trigonal YInAlN<sub>3</sub> [P3m1], C-on-N substitution (C<sub>N</sub>) (next to 3 Al and 3 Y), sublattice concentration 1/12
functional: MACE-MPA-0 (machine-learned potential)
substitutional energy: 2.88 eV

monoclinic Y<sub>3</sub>In<sub>2</sub>Al<sub>2</sub>GaN<sub>8</sub> [Cm], Ti-on-Y substitution (Ti<sub>Y</sub>) (site 3 of 3), sublattice concentration 1/6
functional: PET-MAD-S 1.6+D3(BJ) (machine-learned potential)
substitutional energy: -0.47 eV

tetragonal C (carbon) [I4<sub>1</sub>/amd], substitutional N impurity (N<sub>C</sub>), doped at 1 in 32, biaxially strained by -1% in the (001) plane
functional: GGA-PBEsol
substitutional energy: 4.08 eV

monoclinic MgMnO<sub>2</sub> [C2/m], Fe-on-Mn substitution (Fe<sub>Mn</sub>), sublattice concentration 1/8
functional: SCAN
remark: doubtful: it includes the strain energy of another functional's geometry
substitutional energy: 1.21 eV

rhombohedral ordered Sc<sub>0.5</sub>In<sub>0.5</sub>N [R-3m], Pb-on-In substitution (Pb<sub>In</sub>), biaxial ε<sub>∥</sub> = -2% in (0001) ({111} in cubic indices), 1/7 substitution
functional: r²SCAN+rVV10
remark: doubtful: it includes the strain energy of another functional's geometry
substitutional energy: 2.96 eV

rhombohedral TiTaC<sub>2</sub> [R-3m], F-on-C substitution (F<sub>C</sub>), sublattice concentration 1/14
functional: GGA-PBEsol
substitutional energy: -1.95 eV

tetragonal Li<sub>2</sub>PbTa<sub>2</sub>O<sub>7</sub> [I4/mmm], Cd-on-Li substitution (Cd<sub>Li</sub>), sublattice concentration 1/4
functional: GGA-PBEsol
substitutional energy: 3.74 eV

TiTaSi4 [F222], Nb substituting for Ti, 1 in 6
functional: GGA-PBE
substitutional energy: 0.20 eV

L12 tantalum trialuminide, Au-on-Al substitution (Au<sub>Al</sub>), sublattice concentration 1/24
functional: GGA-PBE
substitutional energy: -0.82 eV

hexagonal MoSSe [P-6m2], Nb-on-Mo substitution (Nb<sub>Mo</sub>) (next to 6 S), sublattice concentration 1/8
functional: DFT-LDA
remark: doubtful: it includes the strain energy of another functional's geometry
substitutional energy: -0.74 eV

monoclinic ordered W<sub>0.5</sub>Mo<sub>0.5</sub>STe [Cm], Al-on-Mo substitution (Al<sub>Mo</sub>), sublattice concentration 1/6
functional: DFT-LDA
remark: doubtful: it includes the strain energy of another functional's geometry
substitutional energy: 2.55 eV

cubic MoZn<sub>7</sub> [Fm-3m], Al-on-Zn substitution (Al<sub>Zn</sub>) (next to 12 Zn), sublattice concentration 1/28
functional: GGA-PBEsol
substitutional energy: 0.06 eV

rhombohedral Co<sub>3</sub>PdSi<sub>4</sub> [R3], Ga-on-Co substitution (Ga<sub>Co</sub>), sublattice concentration 1/12
functional: GGA-PBE
remark: doubtful: it includes the strain energy of another functional's geometry
substitutional energy: 2.98 eV

ZrTiO4 [I-4m2], Nb substituting for Ti, under -1% of biaxial strain in the (001) plane, 1 in 5
functional: r2SCAN meta-GGA
remark: doubtful: it includes the strain energy of another functional's geometry
substitutional energy: 1.59 eV

rhombohedral MgZrN<sub>2</sub> [R-3m], Al-on-Mg substitution (Al<sub>Mg</sub>), sublattice concentration 1/7
functional: PW91
substitutional energy: 0.48 eV

tetragonal CaNi<sub>2</sub>As<sub>2</sub> [I4/mmm], Si-on-As substitution (Si<sub>As</sub>), sublattice concentration 1/10
functional: DFT-LDA
remark: doubtful: it includes the strain energy of another functional's geometry
substitutional energy: -0.12 eV

tetragonal ordered Ge<sub>0.75</sub>Si<sub>0.25</sub> [P-4m2], Ga-on-Si substitution (Ga<sub>Si</sub>), sublattice concentration 1/16
functional: r2SCAN meta-GGA
remark: doubtful
substitutional energy: 0.06 eV

tetragonal Cu<sub>2</sub>CoSnS<sub>4</sub> (copper cobalt tin sulfide) [I-42m], Fe-on-Co substitution (Fe<sub>Co</sub>), sublattice concentration 1/4
functional: r2SCAN meta-GGA
substitutional energy: -0.04 eV

hexagonal ordered Na<sub>1.5</sub>Li<sub>1.5</sub>Bi [P-6m2], Te-on-Bi substitution (Te<sub>Bi</sub>) (next to 2 Li and 9 Na), sublattice concentration 1/6
functional: DFT-LDA
remark: doubtful: it includes the strain energy of another functional's geometry
substitutional energy: -0.62 eV

cubic Li<sub>15</sub>Si<sub>4</sub> [I-43d], Ge-on-Si substitution (Ge<sub>Si</sub>), sublattice concentration 1/8
functional: PET-OMAD-S (machine-learned potential)
substitutional energy: -0.44 eV

rhombohedral InGaAsBi [R3m], Pb-on-In substitution (Pb<sub>In</sub>), sublattice concentration 1/7
functional: PET-MAD-S 1.6+D3(BJ) (machine-learned potential)
substitutional energy: 1.02 eV

AlB2-type tantalum diboride, Pb-on-Ta substitution (Pb<sub>Ta</sub>), sublattice concentration 1/8
functional: PET-MAD-S 1.6 (machine-learned potential)
substitutional energy: 7.20 eV

monoclinic GeSi<sub>2</sub>N<sub>4</sub> [Pm], Sb-on-Ge substitution (Sb<sub>Ge</sub>) (site 2 of 2), sublattice concentration 1/4
functional: PBEsol+D3(BJ)
remark: doubtful: it includes the strain energy of another functional's geometry
substitutional energy: 4.38 eV

monoclinic ordered Sn<sub>0.2</sub>Si<sub>0.3</sub>Ge<sub>0.5</sub> [Cm], Bi-on-Sn substitution (Bi<sub>Sn</sub>) (site 2 of 2), sublattice concentration 1/6
functional: DFT-LDA
remark: doubtful: it includes the strain energy of another functional's geometry
substitutional energy: 0.97 eV